First-principles data

| Crystal | Space group | Case | Method | Remark | Result |
|---|---|---|---|---|---|
| monoclinic ZrO2 | P21/c | Se on O's site, on the O site with 3 Zr neighbours at a mean 2.09 Å, net spin 0 μB at charge 0 and 1 μB at charge -1 | DD-r2SCAN | such values missed their lab check | vertical optical transition energy for electron ionization at q = -1 1.43 eV |
| Ge(100)-2×1 with the dangling bond of every dimer atom saturated by one H | - | etch step (*Ge)2(*GeH)GeH + HF(g) → (*Ge)2GeHF + *GeH2 (HF breaking the Ge-Ge dimer bond), computational cell spanning 1.28 nm² in the surface plane | r2SCAN+rVV10 | this method missed its lab check on barriers | activation barrier relative to the adsorbed reactants 1.44 eV |
| pristine Rh(111) slab | - | band of the C-C stretch of CH bonded to two C and Co (the lower in wavenumber of 2 such; one mode per cell) at the reacting site after the step CoCp(CO)2 → Co(C5H5)(CO)* + CO*, cell covering 1.0 square nanometres | r2SCAN+rVV10 | the product may have lower forms | bond length averaged over the stretching bonds 1.426 Å; Cartesian force constant of the bonded pair projected onto the bond axis 27.7 eV/Å² |
| polar o-ZrO2 co-doped with cation-site Gd (12.5%) and anion-site F (6.25%) | - | cell relaxed to zero stress, single Zr28Gd4O60F4 SQS, all units switched together via the tetragonal structure | r²SCAN | the same calculation in r2SCAN+rVV10 missed its lab check; the tetragonal structure is distorted; real films switch at far lower fields | forward-switching intrinsic E_c, from the steepest gradient of the energy–polarization path 13.3 MV/cm; E_c,int from the path's maximum slope, backward direction 7.6 MV/cm |
| h-BN | P63/mmc | B on N's site next to interstitial H, at the measured lattice, charge 0, spin 1/2, about Cs symmetry, nucleus: N with 3 B at 1.43 to 1.46 Å, 2.66 Å from the atom with the most spin, mean of 2 alike | HSE | - | ¹⁴N isotropic hyperfine coupling constant 2.90 MHz; axial part b of the ¹⁴N hyperfine interaction (A∥ = a_iso + 2b) 1.67 MHz; e²Qq/h (¹⁴N) 0.44 MHz; EFG asymmetry (V_xx − V_yy)/V_zz 0.86; net spin within the atom's Voronoi cell 0.021 electrons; integrated s spin density inside the atomic PAW sphere 0.001 electrons |
| C₃-back-bonded Si dangling bond near the polar-face interfaces of nitrided SiO2 with 4H-SiC | - | 0.7 Å into the 4H-SiC from interface 1, the Si face, (0001), of 4H-SiC against nitrided SiO2, total charge 0, reaction: Si-H + NH3 → Si-NH2 + H2 | r2SCAN+rVV10 + transition-state theory with a kT/h prefactor | one path at one site in one model; an end point may not be fully relaxed; not checked against measurements | base-10 logarithm of the zero-point-corrected forward rate in s⁻¹ at 125 °C 8.1; base-10 logarithm of the zero-point-corrected forward rate in s⁻¹ at 400 °C 10.3 |
| 4H-SiC | P63mc | vacancy of Si next to interstitial H, on the hexagonal site of Si, net spin 2 μB at charge -1 and 1 μB at charge -2, in a metastable form at charge -2 | HSE | the spin is unsure; from an extrapolated curve; such barriers missed their lab check, and real ones can be far lower | classical electron capture barrier at charge -1 from the configuration coordinate diagram 0.12 eV |
| reaction of Si(OH)F2-OH with the H2PO4⁻ ion in water that breaks the Si-O bond | - | microsolvated by 3 extra waters, 1 mol/L etchant, associative route | LC-ωPBE-D3(BJ)/SMD//B3LYP-D4 | this method missed its lab check | Gibbs free energy of activation ΔG‡ at 25 °C for the greatest climb from the reactants or any previously reached minimum 41.4 kJ mol⁻¹; log10 of the Eyring rate constant per bond (s⁻¹) at 25 °C and 1 M etchant 5.5 |
| outward Cl diffusion step at the Al3Sc(111) surface terminated by Al and Sc | - | 1.1 Cl atoms/nm² coverage, out of the favoured site 2.15 to 4.3 Å below the surface into the favoured surface site | rev-vdW-DF2 | not checked against measurements; a host atom moved far off its site; the saddle leads to a state with a displaced host atom; not the effective barrier, as the route passes a lower minimum that would trap the atom | E_TS − E_IS without zero-point energy 0.13 eV |
| otherwise saturated H/Si(001)-(2×1) surface | - | reaction SnH3* + H* → SnH2* + H2(g) (elimination from an adsorbed fragment; the group's H leaves with the other site's H) at the two atoms of one dimer (Si-SnH3 and Si-H), calculated in a cell of 2.36 square nanometers | transition-state theory on rev-vdW-DF2//r2SCAN+rVV10 | not checked against measurements; its electronic state is in doubt | log₁₀[k(400 °C)/s⁻¹] for the barrier-crossing step 0.3; log₁₀[k(600 °C)/s⁻¹] for the barrier-crossing step 3.5; log₁₀[k(800 °C)/s⁻¹] for the barrier-crossing step 5.6; log₁₀[k(1000 °C)/s⁻¹] for the barrier-crossing step 7.0 |
| Mo3Al | Pm-3n, cubic | solute La atoms, chemical potentials bounded by the elemental phases or spontaneous vacancy formation, competing compounds not considered | PBEsol on r2SCAN geometries | the same calculation in r2SCAN missed its lab check | equilibrium activation energy for diffusion by the Mo vacancy mechanism, relative to its most stable site (Mo-rich limit) 5.71 eV; activation energy for Mo-vacancy-mediated diffusion at equilibrium under Al-rich conditions, referenced to the most stable site 5.39 eV |
| amorphous HfAl2O5 | - | reaction Al-O + H2 → Al-H + H-O of one molecule with one Al-O bond, at one 1.79 Å bond picked as typical, with the attacked Al bonded to 4 O, and the leaving O to 1 Al and 2 Hf at angles of 120° and 128° to the bond, with the molecule beside it, before it reacts | r2SCAN+rVV10 | a learned potential made the glass | Al–O distance (attacked atom to leaving atom) 1.79 Å; internuclear distance r between the target aluminum and the molecule's hydrogen atom that attacks it 2.99 Å; d(H_attacking–H_transferred) 0.75 Å; leaving O–transferred H separation 3.12 Å |
| bare C54-TiSi2(001) | - | O atom (in C3CoO3; bonded to C) of reacted Co(CO)3(NO) (split into C3CoO3 (on Si and Ti), N (on Si and Ti) and O (on Si and Ti)), coverage 0.64 per nm² | r2SCAN+rVV10 | the thin slab distorts; the surface is metastable, as it has a lower form; other products may be lower | O–C bond length 1.15 Å; height above the topmost non-hydrogen atom of the adsorbate-free surface 3.2 Å |
| amorphous In-Ga-Zn-O (In:Ga:Zn = 3:1:1) | - | O atom (bonded to 1 In and 2 Ga; 2.68 Å from the defect) at interstitial H (charge -1; as H on metal; nearest metals In at 1.8 Å, In at 2.0 Å, Ga at 3.2 Å, Zn at 3.3 Å and Ga at 3.5 Å) | HSE06 on r2SCAN geometries | such values missed their lab check; a learned potential made the glass; usually not the lowest form at this charge | ¹⁷O quadrupole coupling C_Q (eQV_zz/h) 5.84 MHz |
| the reaction SiH2N(CH3)2* → N(CH3)2* + SiH2* on Si/Ti-terminated Ti5Si3(0001) | - | - | harmonic transition-state theory on optB88-vdW//rev-vdW-DF2 | the same calculation in rev-vdW-DF2 missed its lab check on barriers; the program warned about an electronic state | lg(k_fwd/s⁻¹) at 200 °C 1.4; lg(k_fwd/s⁻¹) at 300 °C 3.5; lg(k_fwd/s⁻¹) at 400 °C 5.0; common logarithm of the rate constant of the back reaction in s⁻¹ per site, at 300 °C and unit coverages 4.5 |
| hydroxylated α-Al2O3(0001), with 15.3 bridging OH per nm² | - | band of the Mo-Cl stretch of Cl bonded to Mo (mixed with the skeletal bend at Mo bonded to three Cl and two O; the higher in wavenumber of 2 such; 2 modes per cell) at the reacting site after the step O-MoCl4* + H2O → O-MoCl3(OH)* + HCl (earlier: MoCl5 binds at O-H and loses Cl as HCl), 1.4 nm² cell | GGA-PBEsol | the product may have lower forms | bond length averaged over the stretching bonds 2.308 Å |
| added oxygen atom in amorphous Ru70Ta30 | - | neglecting quantum-mechanical tunneling, mean for the set of cells | PBEsol + harmonic transition-state theory on rescaled r2SCAN geometries and vibrations | not checked against measurements; the glass itself settled at a site, which makes this unsure; a most stable site has a host atom moved to another place, and a lower one may have been missed; for H in metallic glasses such barriers are mostly above the measured ones; a learned potential made the glass; may be off by several orders of magnitude | log₁₀ D (D in m²/s) at 25 °C -40.1; log₁₀ D (D in m²/s) at 100 °C -33.4 |
| amorphous In-Ga-Zn-O (In:Ga:Zn = 2:1:2) | - | O atom (bonded to 2 In and 1 Ga; 2.77 Å from the defect) at interstitial H (charge +1; as a hydroxyl; nearest metals In at 2.6 Å, Zn at 2.7 Å, In at 2.7 Å, Ga at 2.7 Å and In at 3.0 Å) | r²SCAN | such values missed their lab check; a learned potential made the glass | ¹⁷O quadrupole coupling C_Q (eQV_zz/h) 4.94 MHz; electric-field-gradient (EFG) asymmetry η 0.31 |
| amorphous gallium zinc oxide with an atomic Ga:Zn ratio of 2:1 | - | Ga atom (bonded to 4 O; 3.66 Å from the defect) at an O vacancy holding one H (charge -1; as H on metal; the missing O was bonded to 2 Ga and 1 Zn; nearest metals Ga at 1.8 Å, Ga at 1.9 Å, Ga at 3.1 Å, Ga at 3.1 Å and Zn at 3.3 Å) | LAK on r2SCAN geometries | such values missed their lab check; a learned potential made the glass; metals trap two of the electrons | C_Q (e²qQ/h) of ⁷¹Ga -14.4 MHz |
| gas-phase ligand exchange Rh(hfac)(CO)2 + Zn(C2H5)2 → Rh(C2H5)(CO)2 + Zn(C2H5)(hfac) | - | hfac: hexafluoroacetylacetonate | PBE0-D3(BJ)//ωB97X-D3(BJ) | not checked against measurements | enthalpic barrier at 298 K from infinitely separated reactants along the singlet reaction path 12.4 kJ mol⁻¹ |
| wurtzite AlN | P63mc | S on N's site next to Ti on Al's site, charge +1, spin 1/2, about Cs symmetry, nucleus: S with 3 Al at 2.21 Å and 1 Ti at 2.36 Å, part of the defect, 2.36 Å from the atom with the most spin | r2SCAN on HSE06 geometries | the isotropic part lacks core polarization | isotropic ³³S hyperfine constant -7.99 MHz; ³³S axial hyperfine coupling constant b (where A∥ = a + 2b) -0.53 MHz |
| Nb on W's site beside Cl on S's site in free-standing monolayer 2H-WS2 | - | - | HSE | not checked against measurements | E_bind (neutral defects, energy released on pairing) 2.18 eV |
| one Zr atom on a perfect InSe monolayer without a substrate | - | - | r2SCAN+rVV10 | not checked against measurements; may not be converged; a trap on the path costs more to leave; the highest hop lies on one face, not in the crossing; this method shows no barrier at that structure | through-plane migration barrier across the sheet from the landing site -0.05 eV |
| TiN(001)/monoclinic ZrO2(010)/TiN(001) capacitor with excess oxygen (5.5 atoms/nm²) | - | added N atom (bonded to 1 N at 1.36 Å, 2 Ti at 2.00 to 2.03 Å and 1 Zr at 2.35 Å; 0.7 Å outside the electrode's outer plane) at N on O's site (0.7 Å outside the electrode's outer plane) in a stack | LAK ΔSCF on r2SCAN geometries | atoms' shifts narrowly missed their lab check; one small model of the interface; includes a wider rearrangement of the stack; atoms move off their sites | N 1s core-electron binding energy (CEBE) from the Fermi level, with one-line calibration to experiment 397.41 eV; N 1s CLS vs. the average BE in the defect-free electrode interior 0.30 eV |